Computed values

At the r2SCAN+rVV10 level, the reaction Al* + F* + HCl(g) → AlCl* + HF(g) at a top Al atom (originally bonded to 3 N and 3 F) on AlN(0001), with three F for every four top Al atoms (1.33 nm² supercell) (remark: not checked against measurements; the polar slab has an unscreened field) shows a reaction energy of the ligand's uptake of -0.02 eV.
At the HSE06-D3(BJ)//r2SCAN+rVV10 with a ωB97M-V cluster correction level, the reaction H* + H* → H2(g) (recombinative desorption) at the two atoms of one dimer (Ge-H and Ge-H) on otherwise Cl-saturated Ge(001)(2×1) (2.56 nm² supercell) (remark: not checked against measurements) shows a reaction energy including product desorption of 1.49 eV, a reaction energy to the adsorbed products, before desorption of 1.32 eV and a ΔE_des of the gaseous product of 0.17 eV.
At the harmonic transition-state theory on RPBE//rev-vdW-DF2 level, the reaction CF2* → CF* + F* on Ru(0001) shows a log10(kf/s⁻¹) at 200 °C of 11.7, a log10(kf/s⁻¹) at 300 °C of 11.9, a log10(kf/s⁻¹) at 400 °C of 12.0 and a log10(k_rev/s⁻¹) at 300 °C, per site at unit coverages of 0.8.
According to DD-r2SCAN, the Li–Li complex (Li_Ga–Li_i) in beta-Ga2O3 (ground-state configuration in each charge state) (remark: not checked against measurements) has a minimum eigenvalue of the elastic dipole tensor P(q = -1), electron chemical potential at the VBM (positive for a defect that expands the host) of 1.5 eV, a P2 (principal elastic dipole components ordered P1 ≤ P2 ≤ P3, positive = expansive), q = -1, EF = E_VBM of 7.6 eV and a P1 in the -1 charge state for EF = Ev (elastic dipole principal values ordered P1 ≥ P2 ≥ P3, positive for dilatation of the crystal) of 13.3 eV.
According to ωB97M-V//ωB97X-D3(BJ), gaseous RuO2Cl2⁻ (anion of: dichlorodioxoruthenium) has a GS spin multiplicity of 2.
At the r2SCAN level, the polar Pca2₁ phase of Hf0.5Zr0.5O2 with 3.12 cat.% Mg and compensating vacancies on 1.56% of O sites (biaxially strained (-2%) (001) film, one Zr16Hf15MgO63 special quasi-random supercell, monodomain state, direction 1 the long axis and direction 3 the polar axis, with P measured from fluorite) (remark: not checked against measurements) shows a stiffness coefficient C44 of 88 GPa, a stiffness coefficient C55 of 92 GPa and a stiffness coefficient C66 of 136 GPa.
At the transition-state theory on ωB97M-V//r2SCAN+rVV10 level, the reaction [CHO2]* + Mo(CO)6 → [CHO2]Mo(CO)5* + CO at a full inhibitor layer of HCOOH (bound by HCOOH + OH* → CHO2* + H2O; 4.5 per nm²) on amorphous Al2O3 with 7.2 OH/nm² (surface cell area 1.11 nm², p = 10 Pa) (remark: not checked against measurements; one patch of a glass that a learned potential made; the slab has a lower form; with estimated vibrations) shows a log10 of the site-normalized net reaction rate in s⁻¹ at 150 °C, with competing channels neglected of -9.2, a log10 of the site-normalized net reaction rate in s⁻¹ at 250 °C, with competing channels neglected of -7.4 and a log10 of the site-normalized net reaction rate in s⁻¹ at 350 °C, with competing channels neglected of -6.2.
At the r2SCAN + one-dimensional multiphonon theory with HSE06 coupling level, a Mn substitutional on Hf in hafnium zirconium oxide (HfZrO4) in #7 (μ_tot(q = -1) = 4 μB, μ_tot(q = -2) = 5 μB) (remark: from an extrapolated curve; such values missed their lab check badly, and real capture can be far faster) shows an electron-capture cross section of the -1 charge state at 300 K, direct multiphonon process of 8e-19 cm².
At the RPBE at r2SCAN's lattice level, the Ge–N complex (Ge_Si–N_Si) in Si (charge state -1, C_3v symmetry) shows an average N–Si bond length (3 bonds of the defect N, 64-site supercell, single k-point) of 1.850 Å.
According to B2GP-PLYP-D3(BJ)//ωB97X-D3(BJ), the gas-phase dissociation Zr(OMe)2 → Zr(OMe) + OCH3 (remark: not checked against measurements; a ground state's spin is unsure; spin-contaminated) has a bond dissociation energy at 0 K of 4.98 eV.
According to r2SCAN, an O atom (bonded to 2 In and 1 Ga at 1.90 to 2.04 Å) in amorphous ternary oxide containing indium and gallium in a mole ratio of 2 to 1 (defect-free, melt-quenched sample 1) (remark: such values missed their lab check; a learned potential made the glass) has a ¹⁷O quadrupolar coupling constant C_Q of 5.13 MHz and an asymmetry parameter η of the electric field gradient tensor of 0.29.
At the optB88-vdW//rev-vdW-DF2 level, CHNH adsorbed on the Co (0001) facet (remark: the same calculation in rev-vdW-DF2 missed its lab check) shows an E_f [CH4(g)/NH3(g)/H2(g) reference] of 1.18 eV.
According to rev-vdW-DF2//r2SCAN+rVV10, the reaction MoCl5 → MoCl4* + Cl* at a full inhibitor layer of bis(dimethylamino)dimethylsilane (bound by SiMe2(NMe2)2 + H* → SiC4H12N* + C2H7N; 1.7 per nm²) on amorphous HfO2 with 6.7 OH per nm² (1.19 nm² cell) (remark: not checked against measurements; a surface atom is drawn up, over an unknown barrier; one patch of a glass that a learned potential made) has an adsorbed-product state energy with respect to the isolated reactants of -1.79 eV.
At the rev-vdW-DF2 level, the band of the umbrella of SiH3 bonded to O (mixed with the Si-O stretch of O bonded to Hf and Si; antisymmetric Hf-O stretch of O bonded to Hf and Si; the higher in wavenumber of 2 such; one mode per cell) at the reacting site after the step Hf-O-H* + SiH3(NiPr2) → Hf-O-SiH3* + HNiPr2 (earlier: HfCl4 binds at O-H and loses Cl as HCl, then H2O replaces the grafted group's Cl with OH, releasing HCl (three times)) on hydroxylated α-cristobalite SiO2(101) (single silanols, 4.9 OH/nm²) (1.6 nm² surface cell) (remark: such values missed their lab check in r2SCAN+rVV10; the product may have lower forms) shows a ν̃_harm of 1001 1/cm.
At the LC-ωPBE-D3(BJ)/SMD//B3LYP-D4 level, the aqueous oxidation of the Si-C bond of SiF3-CH3 (a cluster model of a low-k organosilicate) by HO2⁻ (explicit solvation by 3 extra waters, 1 molar etchant, oxidation in more than one elementary step) (remark: this method missed its lab check; B3LYP-D4 and ωB97M-V disagree, so the saddle may be misplaced) shows a Gibbs free energy barrier at 25 °C (largest rise from the reactants or any preceding minimum, including off-path minima) of 161.4 kJ/mol and a lg(k/s⁻¹) per bond from Eyring theory at 25 °C and c(etchant) = 1 mol/L of -15.5.
According to ωB97X-D3(BJ), gaseous In(SiMe3)Cl2⁺ (doublet, cation of: dichloro(trimethylsilyl)indium) has a d(In–Si) of 2.791 Å, a centre-to-ligand In–Cl distance of 2.262 Å, a Cl–In–Cl valence angle of 139 deg, a θ_min(Cl–In–Si) of 107 deg and a maximum Cl–In–Si valence angle of 114 deg.